First-principles data

r2SCAN+rVV10 gives Mn_Ir (site 1 of 3) in monoclinic MgSc₆Ir₅ in C2/m (1 in 10) a D(E) averaged from about 0.4 eV below to about 0.4 eV above EF of 0.497 states/eV per atom.
rVV10 gives Ti_Hf⁰ in trigonal Hf₂TiV₂Se₁₀ in P-3m1 (45-atom cell, from the pure elements) an E_form of 0.46 eV.
DFT (PBEsol) predicts that the (100) surface of BaMnN3 in Cmcm (4.2 Å film) has a D(E) averaged from about 0.2 eV below to about 0.2 eV above EF of 0.395 states/eV per atom.
DFT (r2SCAN) gives V_Se⁰ (site 1 of 2) in rhombohedral LaMn₄Se₈ in R-3m (26-atom cell, from the pure elements) (remark: doubtful) an E_form of 0.62 eV.
DFT (r2SCAN) gives monoclinic TaW₂MoS₈ in Cm a D(E) averaged from about 0.4 eV below to about 0.4 eV above EF of 0.232 states/eV per atom.
PET-OMat-S (machine-learned potential) gives Au4In3Sb in Cm a bulk modulus K of 67 GPa.
hybrid DFT (HSE06) gives the (010) surface of Pd3Cu2In in Cmmm (12.3 Å film) a work function of 4.45 eV.
hybrid DFT (HSE06) predicts that V_As⁰ (next to 4 Al and 2 Ga) in triclinic GaAl₆P₃As₄ in P-1 (28-atom cell) has a D(E) averaged from about 0.4 eV below to about 0.4 eV above EF of 0.164 states/eV per atom.
DFT (PBEsol) predicts that hexagonal CrRh₅ in P-62m has a cell volume per atom of 13.1 Å³/atom.
DFT (r2SCAN) gives the (110) surface of beta-cristobalite-type GeO₂ in I-42d (5.4 Å film) a ⟨dNN⟩ of 1.695 Å, a slab thickness between the outermost nuclei of 4.874 Å and a shortest nearest-neighbor distance of 1.629 Å.
hybrid DFT (HSE06) predicts that orthorhombic ordered Mg₀.₅Zn₀.₅Ag₂SiS₄ in Amm2 has an average distance between Zn and its 4 nearest neighbours of 2.401 Å.
r2SCAN+rVV10 predicts that an isolated sheet of trigonal BeTlSbCl₆ in P3 (2 layers) has a ⟨dNN⟩ of 2.257 Å, a thickness t measured between outermost atomic centres of 11.29 Å and an average layer spacing d_avg of 6.743 Å.